DFT results

compound & symmetry & method & remark & excess enthalpy over a mechanical mixture of I4mm Tl2AlF5 and I4mm Ag2AlF5 [meV per atom] \\
\hline
Tl3AgAl2F10 & Pmm2 & rev-vdW-DF2 & doubtful: the cell and its end members may not have kept one structure & 8.685 \\